* reaction 1/2 ZrSi2(s) + SiH2Cl2(g) → 2 Si(s) + 1/2 ZrCl4(g) + H2(g): rev-vdW-DF2 (remark: this method missed its lab check, putting depositions too far uphill) reaction energy from total electronic energies -0.41 eV, Gibbs free energy of reaction at 200 °C and 1 bar partial pressure of each gas -0.66 eV, Gibbs free energy of reaction at 300 °C and 1 bar partial pressure of each gas -0.70 eV, Gibbs free energy of reaction at 400 °C and 1 bar partial pressure of each gas -0.75 eV
* gallium zinc oxide (amorphous, 1 Ga per 2 Zn), O atom (bonded to 1 Ga and 3 Zn; to 1 Ga and 2 Zn without the defect; 3.61 Å from the defect) at an O vacancy (charge +2; the missing O was bonded to 3 Zn; nearest metals Zn at 1.8 Å, Zn at 1.9 Å, Ga at 3.0 Å, Ga at 3.1 Å and Ga at 3.2 Å): r2SCAN meta-GGA (remark: such values missed their lab check; a learned potential made the glass; includes a lasting rearrangement of the glass) ¹⁷O quadrupole coupling C_Q (eQV_zz/h) 3.60 MHz, quadrupolar asymmetry parameter η$_Q$ 0.75
* cubic BN, Cu on B's site, charge 0, spin 1, about C2v symmetry, nucleus: B with 4 N at 1.53 to 1.57 Å, 2.65 Å from the atom with the most spin, mean of 4 alike: r²SCAN on HSE06 geometries (remark: in a test radical the isotropic part was over 25% off the all-electron value) isotropic ¹¹B hyperfine coupling constant -6.63 MHz, A$_{dip}$(¹¹B) (A∥ = A$_{iso}$ + 2A_dip) 0.94 MHz
* ZrO$_2$ in the monoclinic P21/c phase, anion-codoped with N (3.12% of anion sites) and Cl (3.12% of anion sites), stress-free, Zr32O60N2Cl2 cell: DFT (PBEsol) mean static dielectric constant at fixed strain 21.3, lowest eigenvalue of the clamped static dielectric tensor 17.7, intermediate principal component of the static permittivity tensor (clamped) 22.1, largest principal static dielectric constant at fixed strain 24.1
* alpha-Al2O3 (R-3c), C on O's site, net spin 1 μB at charge +5 and 0 μB at charge +4, in a metastable form at charge +4: HISS (remark: it has rearranged away from the named sites; one charge is never the lowest (negative U); the same atoms are lower as another defect; an unsure charge correction; such values missed their lab check) vertical photoluminescence energy for electron capture at charge +5 5.55 eV, Franck-Condon photoionization energy for hole release from charge +5 3.90 eV
* amorphous Ta2O5 between TiN(001) electrodes with 5.2 more O per nm², O atom (bonded to 1 Ti at 1.84 Å and 1 Ta at 1.92 Å with an angle of 153°; 3.5 Å from the defect's centre; 2.0 Å into the amorphous Ta2O5 from the electrode's outer plane) at interstitial H (2.4 Å into the amorphous Ta2O5 from the electrode's outer plane) in a stack: PBEsol ΔSCF on r²SCAN geometries (remark: atoms' shifts narrowly missed their lab check; one small model of the interface; the shift's zero is unsure by a few tenths of an eV) O 1s core-level shift relative to the mean binding energy 3 to 5.5 Å from the metal in defect-free amorphous Ta$_2$O$_5$ -0.38 eV, O 1s initial-state BE shift relative to the average for atoms between 3 and 5.5 Å from the metal in pristine amorphous Ta$_2$O$_5$ 0.09 eV, O 1s core-level shift due to final-state effects, taking as reference the mean line 3 to 5.5 Å from the metal in the defect-free amorphous Ta$_2$O$_5$ layer -0.47 eV
* bare Rh(111), surface Rh atom (bonded to 9 Rh, and to Cl and Si of the adsorbate; 0.1 Å above the adsorbate-free surface's top heavy atom) beside the adsorbed product of the step SiCl4 → SiCl3* + Cl*, coverage 1.01 per nm²: r²SCAN+rVV10 (remark: the product may have lower forms) minimum bond distance r$_{min}$(Rh–Rh) 2.63 Å, maximum bond distance r$_{max}$(Rh–Rh) 2.75 Å, distance from surface Rh to the bonded Cl atom of the adsorbate 2.51 Å, distance from surface Rh to the bonded Si atom of the adsorbate 2.92 Å
* hydroxylated (001) face of monoclinic-phase HfO$_2$ bearing 7.6 bridging OH groups per square nanometer, Hf atom (in C4H13HfN2O; bonded to 2 N and O, and to 3 O of the surface) of the adsorbed product of the step O-Hf(NMe2)3* + H2O → O-Hf(NMe2)2(OH)* + HNMe2 (earlier: Hf(NMe2)4 binds at O-H and loses NMe2 as HNMe2), coverage 0.95 per nm²: r²SCAN ΔSCF on r²SCAN+rVV10 geometries (remark: not checked against measurements; the product may have lower forms; less sure for a transition metal in a compound) Hf 4f7/2 core-level binding energy shift relative to hafnium bonded to 4 nitrogen atoms in gas-phase tetrakis(dimethylamido)hafnium 0.59 eV, Hf 4f7/2 ΔBE (initial state) relative to Hf bonded to 4 N in gaseous tetrakis(dimethylamino)hafnium 1.37 eV, ΔE$_{FS}$, final-state Hf 4f7/2 shift relative to Hf with 4 N neighbors in free Hf[N(CH3)2]4 -0.78 eV
* [Sn(OH)$_4$(H$_2$O)$_2$](aq) + C$_{10}$H$_{16}$N$_2$O$_8$ ⇌ [Sn(C$_{10}$H$_{12}$N$_2$O$_8$)(H$_2$O)$_2$](aq) + 4 H$_2$O, ligand, in any protonation state: ethylenediaminetetraacetate: r²SCAN-D4/SMD//B3LYP-D4 with 12 explicit outer waters (remark: not checked against measurements, and ωB97M-V/SMD's mean absolute error on binding constants is 2.5 log units) logarithm of the equilibrium constant (log_10 K) at 25 °C 13.4
* O-covered Ir(111) (0.25 ML, fcc sites, 2×2), surface Ir atom (bonded to 9 Ir, and to Cl of the adsorbate; 1.2 Å below the adsorbate-free surface's top heavy atom) beside intact adsorbed SiCl2, coverage 0.98 per nm²: PBEsol ΔSCF on r²SCAN+rVV10 geometries (remark: its lab check passed, but had no case like this; a bond of the surface opens) E$_B$(Ir 4f7/2) (E$_F$ = 0, calibrated to one experimental line) 60.45 eV, Ir 4f7/2 binding energy shift relative to the substrate peak -0.36 eV
* an adlayer of atomic H on Al-terminated Ni2Al3(10-11), 1.21 nm² cell: r²SCAN+rVV10//rev-vdW-DF2 (remark: not checked against measurements; the surface itself rearranges; at best metastable in rev-vdW-DF2) integral formation energy per adsorbate at 24.0 nm⁻², referred to gaseous H$_2$ -0.05 eV
* amorphous Ga-Zn oxide (Ga:Zn = 2:1), O atom (bonded to 3 Ga; 3.07 Å from the defect) at interstitial H (charge +1; as a hydroxyl; nearest metals Ga at 2.4 Å, Ga at 2.4 Å, Ga at 2.6 Å, Ga at 2.9 Å and Ga at 2.9 Å): r2SCAN meta-GGA (remark: such values missed their lab check; a learned potential made the glass; includes a lasting rearrangement of the glass) ¹⁷O quadrupole coupling C_Q (eQV_zz/h) 5.59 MHz, quadrupolar asymmetry parameter η$_Q$ 0.27
* amorphous InGaZnO_x (In/Ga/Zn molar ratio 1/1/4), Ga atom (bonded to 4 O and 1 H; to 5 O without the defect; 1.74 Å from the defect) at an O vacancy holding one H (charge -1; as H on metal; the missing O was bonded to 2 Ga and 2 Zn; nearest metals Zn at 1.3 Å, Ga at 1.9 Å, Ga at 2.4 Å, Zn at 2.5 Å and Zn at 2.9 Å): r2SCAN meta-GGA (remark: not checked against measurements; a learned potential made the glass; metals trap two of the electrons, and in HSE06 such forms are almost never as stable as charge +1; without the cell's charged background, about 0.2 eV higher per unit of positive charge; with the core hole its sign may differ) initial-state Ga 1s binding energy relative to the average for gallium in the defect-free film 0.49 eV, change in the atom's initial-state Ga 1s binding energy on introducing the defect 0.23 eV
* gas-phase ligand exchange Mo((CH3)3CN)2(N(CH3)2)2 + BH3 → MoH((CH3)3CN)2(N(CH3)2) + BH2N(CH3)2: transition-state theory with Eckart tunneling on PW6B95-D3(BJ)//ωB97X-D3(BJ) (remark: not checked against measurements; in ωB97M-V at 300 °C it's limited by collisions, so only an upper bound; overstated, as the saddle lies below the reactants) log10(k$_∞$/cm³ molecule⁻¹ s⁻¹) at 100 °C -9.2, log10(k$_∞$/cm³ molecule⁻¹ s⁻¹) at 200 °C -9.2, log10(k$_∞$/cm³ molecule⁻¹ s⁻¹) at 300 °C -9.1, log10(k$_∞$/cm³ molecule⁻¹ s⁻¹) at 400 °C -9.1
* Si-Si bond oxidation in an aqueous medium with HO$_2$⁻ as the oxidant (silicon represented by a SiH$_2$(SiH$_3$)-SiH$_3$ cluster), 2 further explicit waters, etchant at 1 mol/L, multistep oxidation: B3LYP-D4/C-PCM (remark: this method missed its lab check) ΔG at 25 °C from the lower to the upper of the two points defining the ωB97M-V barrier 61.8 kJ/mol
* clean tantalum (110) surface, ordered monolayer of the phosphonic acid C6H6F9O3P (R-PO(OH)2 → RPO3H* + ½ H2, R = 1H,1H,2H,2H-perfluorohexyl), 2.61 molecules per nm², 1 per cell: optB88-vdW on rev-vdW-DF2 geometries (remark: this kind of calculation missed its lab check; such changes were mostly too negative; noisy by about 0.05 eV) ΔΦ -0.90 eV
* In-P bond breaking by HF(aq) in InP modeled as an In(OH)$_2$(H$_2$O)-PH$_2$ cluster, 2 further explicit waters, etchant at 1 mol/L, a path on which the metal first binds the new group: ωB97M-V/C-PCM//B3LYP-D4 (remark: this method missed its lab check; the metal has fewer neighbors than in many solids, so may react far more easily than its film; the metal may hold too few waters; ωB97M-V's barriers on metals are below measured ones) overall free-energy barrier ΔG‡ (25 °C, largest climb from the reactants or any earlier minimum, even an off-pathway one) 98.2 kJ/mol, log₁₀(k$_{TST}$/s⁻¹) per bond (25 °C, [etchant] = 1 M) -4.4
* the gas-phase insertion HfF4 + GeH2 → Hf(GeH2F)F3: collision-limit rate theory on PW6B95-D3(BJ)//ωB97X-D3(BJ) (remark: the same calculation in ωB97M-V missed its lab check on rates; no saddle was found, and the real rate may be far lower; may be far slower at low pressure; the bond is only partly broken in the product) log10 of an upper limit on the rate constant (cm³ molecule⁻¹ s⁻¹) at 100 °C in the high-pressure limit -9.5, log10 of an upper limit on the rate constant (cm³ molecule⁻¹ s⁻¹) at 200 °C in the high-pressure limit -9.5, log10 of an upper limit on the rate constant (cm³ molecule⁻¹ s⁻¹) at 300 °C in the high-pressure limit -9.5, log10 of an upper limit on the rate constant (cm³ molecule⁻¹ s⁻¹) at 400 °C in the high-pressure limit -9.5
* cleavage of the TiCl$_2$(O$_2$CH)–Cl bond in gas-phase TiCl$_3$(O$_2$CH): CCSD(T)//ωB97X-D3(BJ) (remark: not checked against measurements; some of this molecule's thresholds have a large triples correction) bond dissociation energy at 0 K 3.35 eV
* gas-phase ligand-exchange reaction AlH(CH$_3$)$_2$ + SiH$_4$ → AlH$_2$(CH$_3$) + SiH$_3$CH$_3$: r²SCAN-D4//ωB97X-D3(BJ) (remark: not checked against measurements) enthalpy barrier at 298 K with respect to the free reactants on the singlet potential energy surface 75.7 kJ/mol
* indium zinc oxide (amorphous, 5 In per 1 Zn), O atom (bonded to 4 In; 3.84 Å from the defect) at an O vacancy holding two H (charge 0; as two H on metals; the missing O was bonded to 3 In; nearest metals In at 2.0 Å, In at 2.3 Å, In at 2.5 Å, Zn at 2.9 Å and In at 3.4 Å): LAK on r²SCAN geometries (remark: such values missed their lab check; a learned potential made the glass) ¹⁷O quadrupole coupling C_Q (eQV_zz/h) 2.27 MHz
* hexagonal lanthanum(III) oxide, O$_{i}$-Hf$_{La}$ pair, charge +1, on the O site with 6 La at 2.73 Å, atom: O with 1 O at 1.47 Å, 1 Hf at 2.24 Å and 3 La at 2.50 to 3.11 Å, part of the defect: r2SCAN meta-GGA O Bader charge q (ground state) -0.76 e
* monoclinic ZrO2 (P21/c), N on O's site next to Ti on Zr's site, charge +4, at a 3-fold site of O, C1 symmetry, local vibrational mode: the 2nd highest of 2, an asymmetric O-N-O stretch: HSE06 at r²SCAN's lattice (remark: its lab check passed, but had no case like this) vibrational frequency in the harmonic approximation 1007 1/cm
* wurtzite AlN with Be on 12.5% of the cation sites and Ge on 12.5% of the cation sites, stress-free, one quasi-random Al36Be6Ge6N48 cell, uniform polarization reversal through the layered hexagonal structure: HSE06 on r²SCAN+rVV10 geometries calculated band-gap energy (at the transition state) 3.23 eV
* SiO$_2$ on strained Si$_{0.75}$Ge$_{0.25}$(001), lattice-matched in-plane to Si, Si dangling bond (backed by two Si and one Ge, a model of the Pb1 centre) with added F near the interface, 1.0 Å into the Si0.75Ge0.25 from interface 1: HISS (remark: one site in one model; the site was built around H, so may be tight; a lower structure may be missing; not checked against measurements) E$_{pass}$ (vs. F$_2$ molecules, E$_F$ at Si$_{0.75}$Ge$_{0.25}$ midgap, exothermic if negative) -4.82 eV, HF-based passivation reaction energy with 1/2 H$_2$ by-product (negative if exothermic), Fermi energy at mid-gap of Si$_{0.75}$Ge$_{0.25}$ -1.77 eV
* atomic I adsorbed on Si-terminated C54-TiSi2(111) precovered with 4.4 CH3CH(CH3)O per nm², 1.36 nm² cell: rev-vdW-DF2 (remark: this method missed its lab check on clean surfaces; the surface itself rearranges; the layer rearranges into a higher form than its reference, and a lower one may exist; the layer has a lower arrangement that the search missed; the search may have missed a lower arrangement of the layer) ΔE$_{ads}$ (negative for stable adsorption) -2.08 eV, adsorption energy difference from the bare surface (positive if weaker) 0.39 eV
* gas-phase dissociation Ge(Me-amd)2 → Ge(Me-amd) + Me-amd, Me-amd: N,N'-dimethylacetamidinato: PBE0-D3(BJ)//ωB97X-D3(BJ) (remark: not checked against measurements) bond dissociation energy at 0 K 2.93 eV
* amorphous Y$_2$O$_3$ network, one H2 molecule, at one cell's lowest site, centred 2.44 Å from the nearest atom of the undisturbed glass, closest contact H to O 2.27 Å, at rest: r²SCAN+rVV10 (remark: a learned potential made the glass; for the intact gas, which may also react with the glass) largest harmonic wavenumber of the guest species with the host immobilized 4170 1/cm, 2nd largest harmonic wavenumber of the guest species with the host immobilized 660 1/cm, harmonic vibrational frequency of the guest's 3rd highest mode with the glass atoms frozen 610 1/cm, 4th highest guest harmonic frequency in the frozen-host approximation 410 1/cm, 5th highest guest harmonic frequency in the frozen-host approximation 340 1/cm, 6th highest guest harmonic frequency in the frozen-host approximation 240 1/cm
* extra tin atom in organosilicate glass (SiCOH) with one methyl group per three Si, charge 0, mean over cells' lowest sites: r²SCAN+rVV10 on r²SCAN geometries (remark: not checked against measurements; the glass is a bond-switching model) solution energy with bulk tin as the reference state 2.17 eV, solution energy relative to an isolated Sn atom -1.22 eV
* gaseous Ir(acac), name: (acetylacetonato)iridium: binary-encounter-Bethe (BEB) theory on G0W0 levels//ωB97X-D3(BJ) (remark: not checked against measurements) ionization rate constant K$_{iz}$ for Maxwellian electrons at T$_e$ = 2 eV 2.6e-15 m³/s, ionization rate constant K$_{iz}$ for Maxwellian electrons at T$_e$ = 3 eV 1.2e-14 m³/s, ionization rate constant K$_{iz}$ for Maxwellian electrons at T$_e$ = 5 eV 5.4e-14 m³/s, ionization rate constant K$_{iz}$ for Maxwellian electrons at T$_e$ = 10 eV 2.1e-13 m³/s
* isolated Bi adatom at the A-type step (square microfacet) of Os(0001): RPBE (remark: the same calculation in r2SCAN+rVV10 missed its lab check on barriers) hopping activation energy on the upper side of the step, on the terrace 0.149 eV, E$_d$ for hopping along the lower side of the step edge 0.529 eV, step-descent barrier by hopping, from the upper step edge 0.102 eV, ΔE$_{ES}$ for the hopping mechanism, E$_{TS}$(descent) − E$_{TS}$(terrace) -0.115 eV
* O vacancy near the amorphous SiO$_2$/β-Ga$_2$O$_3$($\bar{2}$01) interface, 2.9 Å into the β-Ga2O3 from interface 1, at a site bonded to 4 Ga: HSE06 hybrid DFT (remark: one site in one model) total spin magnetic moment (q = -1) 1 μ_B, minimum gallium–gallium separation across the vacancy in the -1 charge state 2.53 Å, largest atomic Hirshfeld spin population, on Ga, charge state -1 0.45 μ_B